HfSiO4 in I41/amd, interstitial Ta; HSE (remark: this charge state isn't settled); nearest-neighbour Ta–O distance, charge state -2 2.21 Å; nearest-neighbour Ta–O distance, charge state -4 1.98 Å; nearest-neighbour Ta–O distance, charge state -5 2.03 Å
magnesium aluminate spinel in Fd-3m, Ta-on-Al substitution; r²SCAN; nearest-neighbour Ta–O distance, charge state +1 2.00 Å; off-center distance of the Ta dopant, charge state +1 0.00 Å; nearest-neighbour Ta–O distance, charge state 0 2.09 Å; off-center distance of the Ta dopant, charge state 0 0.00 Å; nearest-neighbour Ta–O distance, charge state -1 2.17 Å; off-center distance of the Ta dopant, charge state -1 0.14 Å
ordered Mg0.5Zn0.5O in Pmc2_1, interstitial Ta atom, atomically ordered alloy; DD-RSH-CAM (remark: the guest may have taken a host atom's site; this charge state isn't settled); nearest-neighbour Ta–O distance, charge state +3 1.82 Å